First-principles data

According to ωB97M-V//ωB97X-D3(BJ), gaseous PhCN (name: benzonitrile) has a vertical ionisation energy (VIE) of 9.74 eV, an ionization energy (adiabatic) of 9.55 eV and an adiabatic electron affinity E_ea of 0.09 eV.
At the RPBE on rescaled rev-vdW-DF2 geometries level, S in place of one Si atom 6.1 Å below the Si-terminated CoSi2(111) surface (remark: the same calculation in rev-vdW-DF2 missed its lab check on pure metals; the thin clean slab is slightly more stable with its upper planes slid) shows a reaction energy for substituting S for Si, consuming H2S(g) and releasing H2(g) and Si(s) of 1.41 eV.
At the harmonic transition-state theory on RPBE//rev-vdW-DF2 level, the reaction cyclo[CH2CH2CH2CH2CH2CH2CHCH]* → cyclo[CH2CH2CH2CHCH2CH2CHCH]* + H* on Ir(211) shows a log10 k_fwd (s⁻¹) at 200 °C of 2.3, a log10 k_fwd (s⁻¹) at 300 °C of 4.1, a log10 k_fwd (s⁻¹) at 400 °C of 5.4, a common logarithm of the rate constant of the back reaction in s⁻¹ per site, at 300 °C and unit coverages of 5.5 and a log10 of the reaction probability per incident gas molecule at 300 °C of -4.3.
According to r2SCAN+rVV10, CF3COOH adsorbed on non-crystalline Si3N4 with 4.3 surface NH2 and 4.3 surface NH per square nanometer (slab cell with a surface area of 1.16 nm²) (remark: not checked against measurements; one patch of a glass that a learned potential made; the slab has a lower form) has a molecular adsorption energy (negative if bound) of -0.96 eV.
According to RPBE on r2SCAN+rVV10 geometries, one Ti atom on unsupported monolayer h-BN with a hole formed by removing one N and its three neighbours, its 6 rim atoms replaced with O (remark: the same calculation in r2SCAN+rVV10 missed its lab check) has an E_ads at the most favorable site, referenced to the isolated atom, positive for binding of 0.63 eV, an E_TS (through-sheet penetration, free atom = 0) of -0.36 eV, a ΔE at the most stable site, relative to an adatom on the defect-free sheet of -0.26 eV and an energy at the through-sheet saddle point with respect to an adatom on the defect-free sheet of 0.01 eV.
At the ωB97M-V//r2SCAN+rVV10 level, tricarbonyl(trimethylenemethane)ruthenium adsorbed on a full inhibitor layer of acetic acid (bound by AcOH + OH* → C2H3O2* + H2O; 6.7 per nm²) on amorphous HfO2 film surface with an areal OH density of 6.7/nm² (slab cell with a surface area of 1.19 nm²) (remark: not checked against measurements; one patch of a glass that a learned potential made) shows a molecular adsorption energy (negative if bound) of -0.69 eV.
At the ωB97M-V//ωB97X-D3(BJ) level, F atom loss from gaseous C2F3I to form CF2CI (parent molecule: trifluoroiodoethylene) (remark: not checked against measurements) shows a ΔE_diss(0 K) of 4.96 eV.
According to PBEsol on HSE06 geometries, the complex formed by a H interstitial and a substitutional C impurity in Si (charge 0, spin 1/2, about C3v symmetry, nucleus: Si with 4 Si at 2.34 to 2.36 Å, 3.55 Å from the atom with the most spin, mean of 3 alike) (remark: the isotropic part lacks core polarization) has a ²⁹Si a_iso of -28.8 MHz and an anisotropic ²⁹Si hyperfine constant b (A∥ = a + 2b) of -2.84 MHz.
According to scalar-relativistic LDA, the As–Pb pair (neutral atoms, isolated) (lowest electronic state found, unrestricted calculation) (remark: unlike r2SCAN's) has a net number of unpaired spins at a separation of 0.4 Å of 3, a net number of unpaired spins at a separation of 0.5 Å of 1 and a net number of unpaired spins at a separation of 0.6 Å of 1.
At the ωB97M-V without VV10//ωB97X-D3(BJ) level, gaseous TiCl3(StBu) (name: (tert-butanethiolato)trichlorotitanium) shows a net dipole moment of 3.18 D.
At the rev-vdW-DF2 on r2SCAN+rVV10 geometries level, the reaction In-O + H2O → In-OH + H-O of one molecule with one In-O bond in amorphous In2O3 (at the bond with the lowest transition state found) (remark: barely checked against measurements; a learned potential made the glass; probably about 0.2 eV too low, to judge by coupled cluster on molecules; the search is unsure in glasses with a metal; the molecule may have easier ways to react; the attacked bond doesn't fully break) shows an energy barrier relative to the most stable pre-reaction complex at the bond of 0.46 eV.
According to LAK on r2SCAN geometries, a Zn atom (neighbours O at 1.90, 1.93 and 2.01 Å; nearest metal Zn at 2.75 Å; 1.76 Å from the defect) at an O vacancy (charge +1; the missing O was bonded to 1 In and 2 Zn; nearest metals Zn at 1.8 Å, In at 1.9 Å, Zn at 1.9 Å, Zn at 2.9 Å and In at 3.0 Å) in amorphous InGaZnO_x (In/Ga/Zn molar ratio 1/1/4) (remark: a learned potential made the glass; this form is never the stable one in HSE06) has an integrated s spin density within the atom's PAW sphere of 0.019 electrons, an atomic p spin population (PAW sphere) of 0.039 electrons and a n_d↑ − n_d↓ in the atom's PAW sphere of 0.012 electrons.
At the r2SCAN with HSE06 band edges level, a substitutional Hf impurity at the Si site in zinc blende Ge0.5Si0.5 (remark: spin-orbit coupling matters here, and is left out; less sure for a partly filled d or f shell; a charge may not be stable) shows a trap level E_t − E_v (0/1+) of 0.08 eV and a trap depth E_c − E_t (0/1+) of 1.01 eV.
According to transition-state theory on rev-vdW-DF2//r2SCAN+rVV10, the reaction [C4H9S]* + MoCl5 → Cl* + [C4H9S]MoCl4 at a full inhibitor layer of butanethiol (bound by BuSH + OH* → C4H9S* + H2O; 4.1 per nm²) on amorphous WO3 with 4.1 × 10¹⁴ OH/cm² (model of W native oxide) (1.46 nm² periodic slab, gas held at 10 Pa) (remark: not checked against measurements; a lower path may exist; a structure isn't fully relaxed; an unconfirmed saddle; one patch of a glass that a learned potential made; other bonds change too; with estimated vibrations) has a log10 of the net rate per site in s⁻¹ at 250 °C, ignoring competing reactions of -5.7, a log10 of the net rate per site in s⁻¹ at 400 °C, ignoring competing reactions of -4.5 and a log10 of the net rate per site in s⁻¹ at 550 °C, ignoring competing reactions of -3.7.
According to r2SCAN on HSE06 geometries, the complex formed by a vacancy on the O sublattice and a substitutional F impurity at the O site in m-ZrO2 (charge 0, spin 1/2, on the O site with 4 Zr at a mean 2.21 Å and the O site with 3 Zr at a mean 2.09 Å, about C1 symmetry, nucleus: Zr with 6 O at 2.09 to 2.26 Å, 3.34 Å from the atom with the most spin) (remark: not checked against measurements) has a ⁹¹Zr quadrupole coupling constant C_Q of -38.7 MHz.
At the r2SCAN+rVV10 level, a 3-atom cluster of titanium on an α-cristobalite SiO2(101) slab terminated with 4.9 single silanols nm⁻² (most favorable adsorption geometry found, cluster unreacted with the surface) (remark: this method missed its lab check; rests on an intact structure that is metastable against reacting with the surface; the flat form isn't level) shows an energy released per atom when isolated adatoms aggregate into the cluster (positive if exothermic) of 1.34 eV, a formation energy per atom relative to the bulk metal of 2.59 eV and a binding energy per atom relative to free atoms (positive = bound) of 2.29 eV.
According to rev-vdW-DF2, solid C3H6Cl6Ge3 (SMILES [Cl][Ge]1([Cl])[CH2][Ge]([Cl])([Cl])[CH2][Ge]([Cl])([Cl])[CH2]1) (molecular crystal, space group P-1, Z = 2 in the primitive cell, hypothetical structure based on the Si analogue) (remark: this method missed its lab check on differences between like compounds; this functional's sublimation energies depend on the pseudopotentials) has a sublimation energy excluding zero-point and thermal contributions of 115.7 kJ mol⁻¹, a ΔH_subl at T = 298 K of 111.1 kJ mol⁻¹, an intermolecular cohesive energy (molecules fixed in their crystal conformation) of 123.1 kJ mol⁻¹ and a ΔE_intra (crystal conformation → relaxed gas-phase conformation) of -7.4 kJ mol⁻¹.
At the CCSD(T)//ωB97X-D3(BJ) level, the gas-phase DEA reaction e⁻ + InBr → In⁻ + Br (remark: not checked against measurements; an atom's spin-orbit lowering may be too small) shows a thermochemical threshold E_th(0 K) of 3.52 eV.
At the r2SCAN+rVV10//rev-vdW-DF2 level, the reaction Ru(tmm)* → Ru(CH2C(CH)CH2)* + H* on Ru(0001) (tmm: trimethylenemethane) (remark: the same calculation in rev-vdW-DF2 missed its lab check) shows an E_a from the adsorbed reactant of 0.48 eV.
At the optB86b-vdW on r2SCAN geometries level, Hf diffusing by the vacancy mechanism in Cu [Fm-3m] (on the Cu sublattice, in a pair with one Cu vacancy) (remark: not checked against measurements) shows a migration energy for three-dimensional diffusion of 0.63 eV, a highest transition-state energy among the impurity hops, referenced to the ground-state impurity–vacancy complex of 0.40 eV and a solute–vacancy binding enthalpy at 0 K (positive when the pair is bound) of 0.19 eV.
At the LDA on r2SCAN+rVV10 geometries level, an isolated slab with 6 metal-atom layers built from bulk ferroelectric Pca21 ZrO2 in the (100) orientation (polar axis ∥ c, uncapped, 1×2 cell, Zr-site Gd doping in the surface cation plane, 2 Gd and 1 O vacancy per 51 Å²) (remark: the same calculation in r2SCAN+rVV10 missed its lab check; the doped film is only metastable; the doped film is only metastable with the dopants in the middle) shows a dopant segregation energy relative to the middle of the slab (negative = favorable) of -0.511 eV per Gd.
At the r2SCAN+rVV10//rev-vdW-DF2 level, the reaction Al(N(CH3)2)(dmap)* → Al(dmap)* + N(CH3)2* on Al/Ni-terminated NiAl(110) (dmap: 1-dimethylamino-2-propoxide) (remark: the same calculation in rev-vdW-DF2 missed its lab check) shows an E_a from the adsorbed reactant of 1.11 eV.
At the RPBE + transition-state theory with r2SCAN vibrations level, Pt2Al3 [P-3m1] (off-stoichiometric, +0.2 at.% Pt) (remark: the same calculation in r2SCAN missed its lab check on diffusion in compounds; a lower path may exist) shows an Arrhenius activation energy of the c-axis mass-transport diffusion coefficient of Pt (not the tracer coefficient) at 300 °C of 1.70 eV, a base-10 logarithm of the net-transport diffusion coefficient of platinum along [001], as distinct from its tracer value, in cm²/s at 100 °C of -30.2, a base-10 logarithm of the net-transport diffusion coefficient of platinum along [001], as distinct from its tracer value, in cm²/s at 300 °C of -22.2 and a base-10 logarithm of the net-transport diffusion coefficient of platinum along [001], as distinct from its tracer value, in cm²/s at 400 °C of -20.0.
According to r2SCAN+rVV10, SiMe3(NHSiMe3) adsorbed on bare Co(0001) (coverage 0.68 × 10¹⁴ cm⁻², molecular state) (remark: at best metastable, as a reacted form is lower in r2SCAN+rVV10) has a net charge of the adsorbed species by Bader partitioning of -0.03 e, a work function shift upon adsorption of -0.54 eV and an absolute value of the Hirshfeld magnetic moment on the adsorbate of 0.06 μ_B.